Relaxed structures from a DFT study of In on Al's site in Al4Sb3As (P-43m)

They can include metastable forms and reference structures, such as a clean host or a free molecule. Learned potentials proposed many of the starting structures, and made any amorphous part.

A periodic cell (Al23As6InSb18), relaxed in r2SCAN+rVV10:
48
Lattice="-6.0351 -6.0351 6.0351 -6.0351 6.0351 6.0351 -6.0351 0 -12.0703" pbc="T T T"
Al -7.498 1.444 -7.467
Sb -8.973 -2.934 -6.114
As -12.067 0.003 -6.033
As -6.02 0.015 -6.043
Sb -9.06 3.022 -6.027
In -10.607 -4.559 -4.575
Al -7.452 -1.423 -4.586
Al -10.623 1.451 -4.589
Al -4.579 1.45 -4.598
Sb -6.036 -3.015 -3.011
Sb -9.054 -0.002 -3.024
Sb -3.026 -0.011 -3.038
Sb -12.063 3.025 -3.031
Sb -6.021 3.003 -3.015
Sb -12.144 -2.934 -2.939
Al -13.49 1.447 -1.46
Al -7.483 1.443 -1.451
Al -10.616 -1.419 -1.417
Al -4.586 -1.449 -1.446
Al -10.621 4.565 -1.425
Sb -9.045 -3.012 0.002
As -12.065 0.019 0.022
As -6.035 -0.002 -0.009
Sb -9.051 2.997 0.014
Al -13.491 -1.467 1.443
Al -7.478 -1.441 1.445
Al -4.588 1.446 1.424
Al -7.479 4.576 1.444
Al -10.62 1.45 1.472
Sb -6.04 -3.011 3.02
Sb -9.051 -0.007 3.024
Sb -3.011 0.014 2.991
Sb -6.036 2.993 3
Sb -15.013 -0.074 3.088
Al -7.502 -4.594 4.562
Al -10.622 -1.45 4.594
Al -4.587 -1.418 4.564
Al -13.492 1.448 4.615
Al -7.479 1.442 4.59
Al -4.595 4.562 4.567
Sb -9.047 -3.019 6.031
Sb -9.07 2.994 6.031
As -6.105 5.965 5.961
As -12.062 -0.006 6.051
Al -7.503 -1.423 7.477
Al -10.634 1.447 7.494
Al -7.504 4.563 7.467
Sb -9.063 0.011 9.063

A periodic cell (Al47As12InSb36), relaxed in r2SCAN+rVV10:
96
Lattice="6.0351 12.0703 6.0351 6.0351 6.0351 -12.0703 -6.0351 12.0703 -6.0351" pbc="T T T"
Al 1.441 16.637 -13.498
As 0.002 12.073 -12.074
Sb 3.026 15.079 -12.061
As -0.001 18.108 -12.07
Sb 3.018 21.127 -12.067
Al 4.564 10.644 -10.63
Al 1.447 13.519 -10.626
Al -1.449 16.657 -10.628
Al 4.591 16.66 -10.621
Al 1.449 19.556 -10.623
Al 4.588 22.697 -10.622
Sb 0.011 15.096 -9.066
Sb 6.035 15.087 -9.053
Sb 3.022 18.112 -9.057
Sb 6.035 21.125 -9.056
Sb 3.016 24.143 -9.054
Sb 6.032 27.16 -9.058
Sb 5.958 9.136 -8.973
Sb 3.006 12.084 -9.047
Al 4.563 7.479 -7.465
Al 1.444 10.622 -7.486
Al 7.486 10.652 -7.454
Al -1.429 13.514 -7.508
Al 4.585 13.525 -7.479
Al 1.456 16.661 -7.489
Al 7.477 16.658 -7.483
Al 4.59 19.557 -7.485
Al 1.449 22.696 -7.483
Al 7.481 22.693 -7.485
Al 4.587 25.59 -7.486
Sb -2.936 15.171 -6.113
As -0.002 6.038 -6.035
Sb 3.006 9.061 -6.025
As 0.002 12.072 -6.037
As 6.025 12.084 -6.018
Sb 3.016 15.093 -6.032
Sb 9.033 15.071 -6.045
As 0.019 18.119 -6.047
As 6.035 18.108 -6.035
Sb 3.022 21.129 -6.04
Sb 9.051 21.121 -6.04
Al 1.446 7.484 -4.589
Al -1.427 10.601 -4.595
Al 4.583 10.626 -4.581
In -4.574 13.536 -4.575
Al 1.448 13.521 -4.587
Al 7.474 13.521 -4.577
Al 10.597 16.633 -4.599
Al -1.418 16.688 -4.585
Al 4.588 16.661 -4.587
Al 1.46 19.556 -4.598
Al 7.481 19.556 -4.588
Al 4.589 22.697 -4.592
Sb 3.025 6.048 -3.031
Sb 0.011 9.044 -3.011
Sb 6.04 9.058 -3.02
Sb 3.015 12.077 -3.015
Sb 0.004 15.093 -3.018
Sb 6.031 15.094 -3.014
Sb 3.018 18.108 -3.021
Sb 9.052 18.103 -3.025
Sb -0.008 21.106 -3.038
Sb 6.03 21.125 -3.021
Sb 3.013 24.137 -3.02
Sb -2.94 11.995 -2.941
Al 1.442 4.609 -1.473
Al -1.45 7.48 -1.451
Al 4.592 7.49 -1.452
Al 1.438 22.668 -1.474
Al 1.452 10.625 -1.445
Al -1.424 13.527 -1.425
Al 4.586 13.522 -1.445
Al 1.45 16.662 -1.449
Al 7.481 16.663 -1.448
Al -1.449 19.55 -1.45
Al 4.585 19.555 -1.449
As 0.001 6.037 -0.001
Sb 3.019 9.052 -0.002
As 0.012 12.07 0.011
As 6.037 12.073 -0.002
Sb 3.016 15.09 -0.001
Sb 9.05 15.09 -0.006
As 0.001 18.106 0
Sb 3.014 21.125 -0.005
Al 1.448 7.486 1.447
Al 4.589 10.622 1.44
Al 1.45 13.521 1.449
Al 7.484 13.521 1.445
Al 4.586 16.659 1.445
Al 1.448 19.555 1.447
Sb 3.016 6.037 3.015
Sb 3.007 12.06 3.005
Sb 6.032 15.087 3.014
Sb 3.015 18.104 3.014
Al 4.566 13.513 4.564
As 5.962 11.996 5.96

A periodic cell (Al23As6InSb18), relaxed in HSE06:
48
Lattice="-6.0351 -6.0351 6.0351 -6.0351 6.0351 6.0351 -6.0351 0 -12.0703" pbc="T T T"
Al -7.501 1.446 -7.471
Sb -8.973 -2.934 -6.114
As -12.067 0.003 -6.033
As -6.02 0.015 -6.043
Sb -9.06 3.022 -6.028
In -10.604 -4.556 -4.571
Al -7.455 -1.426 -4.583
Al -10.619 1.454 -4.586
Al -4.576 1.453 -4.595
Sb -6.036 -3.015 -3.011
Sb -9.054 -0.001 -3.024
Sb -3.026 -0.01 -3.038
Sb -12.063 3.025 -3.031
Sb -6.021 3.003 -3.015
Sb -12.144 -2.934 -2.939
Al -13.494 1.45 -1.463
Al -7.487 1.446 -1.454
Al -4.582 -1.452 -1.45
Al -10.613 -1.422 -1.421
Al -10.617 4.562 -1.429
Sb -9.045 -3.012 0.002
As -12.065 0.019 0.022
As -6.035 -0.002 -0.009
Sb -9.051 2.997 0.014
Al -13.494 -1.47 1.446
Al -7.481 -1.444 1.449
Al -4.585 1.448 1.427
Al -7.482 4.573 1.448
Al -10.617 1.452 1.476
Sb -6.04 -3.011 3.02
Sb -9.051 -0.007 3.024
Sb -3.011 0.014 2.991
Sb -6.036 2.993 3
Sb -15.013 -0.073 3.088
Al -7.505 -4.591 4.559
Al -10.618 -1.453 4.59
Al -4.584 -1.421 4.561
Al -7.483 1.445 4.586
Al -13.496 1.451 4.612
Al -4.592 4.559 4.563
Sb -9.047 -3.019 6.03
Sb -9.07 2.995 6.031
As -6.105 5.965 5.961
As -12.062 -0.006 6.051
Al -7.506 -1.426 7.48
Al -10.63 1.449 7.497
Al -7.507 4.56 7.471
Sb -9.063 0.011 9.063

A periodic cell (Al23As6InSb18), relaxed in DD-RSH-CAM:
48
Lattice="-6.0351 -6.0351 6.0351 -6.0351 6.0351 6.0351 -6.0351 0 -12.0703" pbc="T T T"
Al -7.501 1.446 -7.47
Sb -8.973 -2.934 -6.114
As -12.067 0.003 -6.033
As -6.02 0.015 -6.043
Sb -9.06 3.022 -6.028
In -10.605 -4.557 -4.572
Al -7.454 -1.425 -4.583
Al -10.62 1.453 -4.587
Al -4.577 1.452 -4.595
Sb -6.036 -3.015 -3.011
Sb -9.054 -0.002 -3.024
Sb -3.026 -0.01 -3.038
Sb -12.063 3.025 -3.031
Sb -6.021 3.003 -3.015
Sb -12.144 -2.934 -2.939
Al -13.493 1.449 -1.463
Al -7.486 1.445 -1.454
Al -4.583 -1.451 -1.449
Al -10.614 -1.421 -1.42
Al -10.618 4.562 -1.428
Sb -9.045 -3.012 0.002
As -12.065 0.019 0.022
As -6.035 -0.002 -0.009
Sb -9.051 2.997 0.014
Al -13.493 -1.469 1.446
Al -7.481 -1.443 1.448
Al -4.585 1.448 1.426
Al -7.482 4.574 1.447
Al -10.617 1.452 1.475
Sb -6.04 -3.011 3.02
Sb -9.051 -0.007 3.024
Sb -3.011 0.014 2.991
Sb -6.036 2.994 3
Sb -15.013 -0.073 3.088
Al -7.505 -4.592 4.56
Al -10.619 -1.452 4.591
Al -4.585 -1.421 4.562
Al -13.495 1.45 4.613
Al -7.482 1.444 4.587
Al -4.593 4.56 4.564
Sb -9.047 -3.019 6.03
Sb -9.07 2.994 6.031
As -6.105 5.965 5.961
As -12.062 -0.006 6.051
Al -7.505 -1.426 7.48
Al -10.631 1.449 7.497
Al -7.506 4.561 7.47
Sb -9.063 0.011 9.063
